Simulation summary

At the RPBE//rev-vdW-DF2 level, the formation of MoF3* and NH* from Mo(NH)F3* on the Mo/N-terminated (001) facet of β-phase Mo2N (remark: this method puts whole depositions too far uphill) shows a reaction energy relative to isolated adsorbed species, without coadsorbate interactions of 0.59 eV.

According to r2SCAN-D4//ωB97X-D3(BJ), the reactant complex of the gas-phase addition Ta((CH3)3CN)(N(CH3)2)3 + BH3 → TaH(BH2NC(CH3)3)(N(CH3)2)3 (singlet) (remark: not checked against measurements) has an enthalpy change from the free reactants at 298 K of -195.6 kJ mol⁻¹.

According to B2GP-PLYP-D3(BJ)//ωB97X-D3(BJ), the gas-phase ion-pair formation e⁻ + Hacac → CH3C(CH)OH⁻ + CH3CO⁺ + e⁻ (parent molecule: acetylacetone (enol)) (remark: not checked against measurements) has a thermochemical onset at 0 K of 10.49 eV.

According to RPBE, W (Im-3m, no. 229) (in shear on (001) along [100], other stresses relaxed) has a τ_true(γ = 1.4%) of 1.97 GPa, a τ_true(γ = 3.5%) of 4.89 GPa, a τ_true(γ = 7%) of 9.86 GPa, a τ_true(γ = 10.5%) of 14.7 GPa, a τ_true(γ = 14%) of 19.3 GPa and a τ_true(γ = 17.5%) of 23.1 GPa.